Computed values

DFT (PBEsol) run on rhombohedral In2Ga2AlAs5 (R3m, rhombohedral) finished: theoretical bandgap energy = 0.00 eV
DFT-LDA run on tetragonal NiS (P4/nmm, tetragonal) finished: E_f = -0.43 eV atom⁻¹ [experiment: NiS (α): formation enthalpy -82 kJ/mol]
DFT (PBEsol) run on trigonal In2GaP2As (P3m1, trigonal), ε_biax = +3% in the (10-10) plane, all other strains zero finished: strain energy = 19.86 meV atom⁻¹, mean in-plane stress σ∥ (positive = tensile) = 4.137 GPa
DFT (PBEsol) run on rhombohedral In2GaAlO6 (R3, rhombohedral), -1% uniaxial strain parallel to [0001] finished: lattice constant a = 5.212 Å, c-axis lattice parameter = 13.44 Å, ρ = 6.653 g/cm^3, average nearest-neighbour interatomic distance = 1.955 Å, minimum first-shell distance around Al = 1.891 Å, maximum distance from Al to its first-shell neighbors = 1.987 Å
DFT-LDA run on Li2Ag2SeTe (P4mm) (remark: doubtful: the gap is so narrow that the bands may be inverted) finished: average electron effective mass = 0.06 m0
DFT-LDA run on monoclinic GeSiO4 (C2, monoclinic) finished: ρ = 3.076 g/cm^3, average nearest-neighbour interatomic distance = 1.650 Å, lattice constant a = 4.862 Å, b lattice parameter = 8.846 Å, c-axis lattice parameter = 8.273 Å
DFT (PBE) run on NbPtSe2Te2 (P2/m) finished: average DOS within approximately ±0.2 eV of the Fermi level = 0.618 states/eV per atom
r2SCAN meta-GGA run on monoclinic SnSi2C3 (Cm, monoclinic), (001) in-plane biaxial strain of -0.75% finished: mh* (harmonic average over directions) = 0.445 m0
r2SCAN meta-GGA run on Cu2ZnGeTe4 (I-42m), +3% uniaxial strain along [001] finished: mean atomic volume = 27.4 Å³ per atom
EAM (force field) run on monoclinic Pd4Au3Ag (C2/m, monoclinic), (100) in-plane biaxial strain of +1.5% finished: mean atomic volume = 15.9 Å³ per atom
HSE06+D3(BJ) run on CuTe2Cl, sheet, +3.6% biaxial strain in its plane finished: theoretical bandgap energy = 2.00 eV
DFT (PBE) run on orthorhombic Hf2CSi (Pmmn, orthorhombic), pressure: 6 GPa finished: mean atomic volume = 15.2 Å³ per atom
DFT (PBEsol) run on TaSe2, 2D sheet, in-plane strain: -1%, biaxial (remark: without LO-TO splitting) finished: highest Γ-point phonon frequency = 266 cm-1
SevenNet-l3i5 (machine-learned potential) run on orthorhombic Zr2NbO6 (Immm, orthorhombic) finished: mean atomic volume = 11.2 Å³ per atom
DFT (PBE) run on rock-salt AgCl, (110) in-plane biaxial strain of +3% finished: strain energy = 3.883 meV atom⁻¹, mean in-plane stress σ∥ (positive = tensile) = 1.009 GPa
PET-OMAD-S (machine-learned potential) run on trigonal Al3PAsSb (P3m1, trigonal) finished: lowest ω_opt(Γ) (< 0 if imaginary) = 53.82 cm-1